First-principles data

When orthorhombic CoNi3Si8 (space group Cmmm) is calculated with optB86b-vdW, the formation energy per atom is -0.4 eV per atom.

When trigonal ZrNiAgAl (space group P-3m1) is calculated with r2SCAN, the formation energy per atom is -0.4 eV per atom.

We ran SevenNet-l3i5 (machine-learned potential) on rhombohedral La2Ru3Pt (space group R-3m) (on the lattice of La2Ru3Co) and found that its min. optical phonon freq. at Γ (imag. as negative) is 50.81 cm^-1.

When orthorhombic Ca2MoCuN2 (space group Pmmm) is calculated with PBEsol (remark: doubtful: two programs disagree under PBEsol), the net spin moment is 0.3 μB per atom.

We ran PBEsol on orthorhombic Ru2PtNi (space group Cmmm) (+0.8% biaxial strain in the (100) plane) and found that its e-ph coupling constant is 0.658 and its electron mean free path at 300 K is 3.360 nm.

We ran HISS+SOC on monoclinic ordered Ta0.5Nb0.5As2 (space group Cm) (-3% uniaxial strain along [001]) and found that its computed E_g is 0.0 eV.

When orthorhombic AlVO4 (aluminum orthovanadate) (space group Cmcm) (on the lattice of ScVO4) is calculated with PBEsol (remark: without LO-TO splitting), the highest Γ-point phonon frequency is 930 cm^-1.

We ran HSE06 on Cr3WSb8 (space group P422) (-1.2% biaxial strain in the (110) plane) and found that its computed E_g is 0.0 eV.

We ran PBEsol on TlZrS2Cl (space group P21/m) (remark: doubtful) and found that its static k value is 27.

When tetragonal Li2KI3 (space group P-4m2) (at 4 GPa) is calculated with PBEsol (remark: without LO-TO splitting), the highest Γ-point phonon frequency is 433 cm^-1.

We ran PBEsol on monoclinic Ba4CuPdO6 (space group C2/m) and found that its formation energy per atom is -2.1 eV per atom.

We ran PBEsol on B2 ScPt and found that its near-Fermi-level density of states (DOS, window half-width ≈ 0.2 eV) is 0.631 states/eV per atom, its ⟨v_F⟩ is 6.923 10⁵ m/s, its Voigt–Reuss–Hill shear modulus is 44.34 GPa, its isotropic Young's modulus in the Voigt–Reuss–Hill (VRH) scheme is 121.3 GPa, its elastic modulus C11 is 190.9 GPa and its elastic modulus C12 is 133.5 GPa.